Calculated properties

Within DFT-PBEsol, Mo2GaC MAX phase [P63/mmc] (+2.4% biaxial strain in the (0001) plane, other dimensions held) is found to have a density of states within about 0.2 eV of the Fermi level of 0.603 states/eV per atom and a mean in-plane stress, positive in tension of 9.051 GPa.

Ga2Cu [No. 123] was studied in DFT-PBE, where its density of states within about 0.2 eV of the Fermi level equals 0.352 states/eV per atom.

strontium disilicide [No. 191] was studied in WC (remark: doubtful), where its density of states within about 0.2 eV of the Fermi level equals 0.549 states/eV per atom.

Ti2W5 [Fmmm] (+2% uniaxial strain along [100]) was studied in DFT-PBEsol, where its density of states within about 0.2 eV of the Fermi level equals 0.853 states/eV per atom, its energy relative to the unstrained cell equals 5.707 meV/atom and its uniaxial stress, positive in tension equals 5.892 GPa.

GeSiCSn [No. 8] (+1.5% biaxial strain in (001), no Poisson relaxation) was studied in DFT (LDA), where its density of states within about 0.2 eV of the Fermi level equals 0.275 states/eV per atom.

WPBr [No. 187] (in the unit cell of WPCl) was studied in DFT (LDA), where its density of states within about 0.2 eV of the Fermi level equals 0.740 states/eV per atom.

ZrGa2-type TiAl2 (ε_[100] = -2.4%, uniaxial) was studied in WC, where its density of states within about 0.2 eV of the Fermi level equals 0.425 states/eV per atom.

Zr6AlSb [No. 12] (+2% biaxial strain in (001), no Poisson relaxation) was studied in DFT-PBEsol, where its density of states within about 0.2 eV of the Fermi level equals 1.090 states/eV per atom, its energy relative to the unstrained cell equals 11.38 meV/atom and its mean in-plane stress, positive in tension equals 4.234 GPa.

A free-standing 2D crystal of AgGaSeTe (in the unit cell of InGaSeTe) was studied in DFT-PBEsol, where its density of states within about 0.2 eV of the Fermi level equals 0.673 states/eV per atom.

Within DFT-PBEsol, Pt2Al3 [No. 164] (P = 12 GPa) is found to have a density of states within about 0.2 eV of the Fermi level of 0.168 states/eV per atom.

Within AM05, GaCu2 [I4/mmm] is found to have a density of states within about 0.2 eV of the Fermi level of 0.252 states/eV per atom and a mean Fermi velocity of 10.64 10⁵ m/s.

Within DFT-PBEsol, Au3Ga3Sb2 [No. 25] is found to have a density of states within about 0.2 eV of the Fermi level of 0.394 states/eV per atom.

CaSrFeBiO6 [No. 216] (P = 4 GPa) was studied in optB86b-vdW, where its density of states within about 0.2 eV of the Fermi level equals 0.381 states/eV per atom, its spin polarisation near the Fermi level equals -81.06 % and its largest spin moment on one atom equals 2.342 μB.

Within DFT (r2SCAN), Fe2CoPd [No. 123] (biaxially strained by -3% in the (001) plane) is found to have a density of states within about 0.2 eV of the Fermi level of 0.454 states/eV per atom, a mean Fermi velocity of 5.066 10⁵ m/s, a spin polarisation near the Fermi level of -45.79 % and a largest spin moment on one atom of 3.142 μB.

Within PBE+D3, ordered Sn0.5Ge0.5 [No. 160] (biaxially strained by +0.8% in the (0001) plane) is found to have a density of states within about 0.2 eV of the Fermi level of 0.113 states/eV per atom, an energy relative to the unstrained cell of 1.033 meV/atom and a mean in-plane stress, positive in tension of 0.699 GPa.

VGa3 [No. 223] (P = 10 GPa) was studied in WC (remark: not the ground state), where its density of states within about 0.2 eV of the Fermi level equals 0.845 states/eV per atom, its spin polarisation near the Fermi level equals 61.30 % and its largest spin moment on one atom equals 0.488 μB.

Within r2SCAN+rVV10, V2OTeI2 [P4mm] is found to have a density of states within about 0.2 eV of the Fermi level of 0.911 states/eV per atom.

Pt3PdSiGe3 [No. 6] (in the unit cell of Pt3NiSiGe3) was studied in DFT-PBEsol, where its density of states within about 0.2 eV of the Fermi level equals 0.245 states/eV per atom.

Within PBE+SOC, β-NiZn [Pm-3m] is found to have a density of states within about 0.2 eV of the Fermi level of 0.608 states/eV per atom and a mean Fermi velocity of 4.647 10⁵ m/s.

Within DFT (LDA), Ca2PdO3 [No. 71] (in the unit cell of Sr2PdO3) (remark: doubtful) is found to have a density of states within about 0.2 eV of the Fermi level of 0.133 states/eV per atom.

ordered Sn0.1Ge0.9 [No. 44] (biaxially strained by -3% in the (100) plane) was studied in DFT-PBE (remark: doubtful), where its density of states within about 0.2 eV of the Fermi level equals 0.038 states/eV per atom.

Nb3Ga [No. 223] (in the unit cell of V3Ga) was studied in DFT-PBE, where its density of states within about 0.2 eV of the Fermi level equals 0.957 states/eV per atom.

TlAuSe [No. 123] (P = 15 GPa) was studied in DFT (r2SCAN), where its density of states within about 0.2 eV of the Fermi level equals 0.357 states/eV per atom.

TiCo2Be [No. 225] was studied in DFT (r2SCAN) (remark: doubtful), where its density of states within about 0.2 eV of the Fermi level equals 0.102 states/eV per atom.